Simulation summary

At the rVV10 level, TaHf2Mo3Al2 in C2 (at the lattice parameters of TaNb2Mo3Al2) shows a density of states N(E) averaged over approximately EF ± 0.2 eV of 1.050 states/eV per atom. According to vdW-DF2, BaRaCaSO6 in F-43m has a formation energy of -2.34 eV/atom. According to HSE, YRh2NiB in P4/mmm ([100] axis strained uniaxially by -2%) has an atomic volume of 13.6 Å^3/atom. At the SG4 level, Sr3CaS2O2 in P4/mmm shows a vt (polycrystal) of 3.369 km/s and an elastic Debye temperature θD of 398.1 K. At the GLLB-SC level, InAlN2 in Pmc21 shows a calculated lowest direct band-gap energy E_dir of 2.552 eV. Experiment gives Al0.5In0.5N (alloy, wurtzite, P63mc) an optical gap of 2.56 eV (film, sputtered on sapphire, degenerate n-type 10^20-10^21 cm-3, Burstein-Moss shifted). According to HSE, In4PN2Sb in P-4m2 has an atomic volume of 21.9 Å^3/atom. According to r²SCAN+D3(BJ), TiRu7 in P-6m2 has an atomic volume of 13.6 Å^3/atom. At the r²SCAN level, SrCuGe in P6_3/mmc (+1.6% biaxial strain parallel to (11-20)) shows an atomic volume of 23.9 Å^3/atom. At the vdW-DF3-opt2 level, CdZn4SeTe4 in Imm2 shows an atomic volume of 28.6 Å^3/atom. At the HSE12s level, ZrIr2Pt in P4/mmm (remark: without LO-TO splitting) shows an ω_max(Γ) of 210 cm^-1. At the PET-MAD-S 1.6 (machine-learned potential) level, In3B2As4Sb in R3m shows an elastic tensor component C44 of 21.86 GPa, a ν_VRH of 0.333, an empirically estimated Vickers hardness of 3.620 GPa, an aggregate compressional wave velocity VP of 4.119 km/s, a vt (polycrystal) of 2.061 km/s and an elastic Debye temperature θD of 241.4 K. According to r²SCAN+rVV10, PbO in Pnma (pressurized to 1 GPa) has an a-axis length of 11.86 Å, a b lattice parameter of 3.477 Å, a unit cell dimension c of 3.521 Å, a ρ_calc of 10.21 g/cm3, a mean distance to the closest neighbouring atom of 2.217 Å and a shortest O nearest-neighbour distance of 2.217 Å. In experiments on PbO (red, P4/nmm) at ambient pressure, the density is 9350 kg/m³ (298 K).